Computed values

We ran r2SCAN+U shifted to the HSE06 gap on Sr4Fe3ReO12 (Im-3m) and found that its α_direct at λ = 589 nm is 6.0 per μm and its η_max of an ideal 0.5 μm thick solar cell (direct transitions only) is 27.7 %.

We ran r2SCAN+rVV10 on K3As (P6_3/mmc) and found that its B/G is 1.94, its longitudinal elastic wave velocity (v_l) is 3.45 km/s, its transverse sound velocity is 1.91 km/s, its mean acoustic wave velocity is 2.12 km/s, its Θ_D is 191 K and its theoretical minimum κ_L is 0.37 W m⁻¹ K⁻¹.

We ran r²SCAN on CrFe14Si (Cmmm) and found that its saturation magnetization is 2.05 T and its Fermi-level spin polarization is -38 %.

We ran r²SCAN on Sr3Sc2Ge3O12 (Ia-3d) and found that its m*_DOS (electrons) is 0.47 m0, its 300 K effective density of conduction-band states N_C is 8.2e+18 cm^-3, its spacing of the two lowest CBs is 1.04 eV, its hole effective mass m_p* is 4.1 m0, its density-of-states mass m_d* for holes is 6.0 m0 and its effective DOS N_v (T = 300 K) is 3.7e+20 cm^-3.

When Nb8Mo (I4/mmm) is calculated with r²SCAN, the average volume of niobium atoms by Bader partitioning is 17.5 Å^3 and the average volume of molybdenum atoms by Bader partitioning is 19.2 Å^3.

We ran r²SCAN on Sr2Pd3Zn4Ga (P-4m2) and found that its hyperbolic bandwidth is 0.00 eV and its mean imaginary dielectric constant ε₂ due to interband transitions at wavelengths of 800 to 2500 nm is 40.

We ran r2SCAN+rVV10 on Y2Fe (I4/mmm) and found that its average volume per atom is 25.1 Å³ per atom.

When NbFeB (P-62m) is calculated with r²SCAN, the DOS at E_F is 0.40 per eV per atom.

We ran r²SCAN on YCo2Si4 (Pnma) and found that its bare Drude plasma energy is 3.23 eV, its minimum principal-axis bare plasma energy ħω_p,min is 1.61 eV, its energy of the lowest-lying plasmon is 19.06 eV, its α_s (opaque sample) is 50 %, its fraction of daylight transmitted by a 10-nm-thick film is 19 % and its hyperbolic bandwidth is 0.00 eV.

When Sc2Fe2In (C2/m) is calculated with r²SCAN, the formation energy is -0.11 eV/atom.

We ran r2SCAN+rVV10 on KBaInSb2 (C2/m) and found that its shortest In–Sb distance is 2.86 Å, its shortest K–Sb distance is 3.40 Å and its shortest Ba–Sb distance is 3.41 Å.

We ran r²SCAN on La3Mg7In2 (R-3m) and found that its calculated E_g is 0.00 eV.

We ran r²SCAN on SrRuGe3 (I4mm) and found that its DOS at E_F is 0.53 per eV per atom.

When Nb2VTe4Se2 (P3m1) is calculated with r2SCAN+rVV10, the average volume of niobium atoms by Bader partitioning is 15.6 Å^3, the average volume of vanadium atoms by Bader partitioning is 10.9 Å^3, the average volume of tellurium atoms by Bader partitioning is 32.7 Å^3 and the average volume of selenium atoms by Bader partitioning is 30.0 Å^3.

We ran r²SCAN on ErS2 (P2_1/c) and found that its stiffness coefficient c46 is 2.4 GPa.

We ran r²SCAN on CuMg14ZnO16 (Pmmm) and found that its dE_g/dP is -5.8 meV/GPa, its calculated change in band gap per unit volumetric strain is 0.98 eV and its inverse volume compressibility is 169 GPa.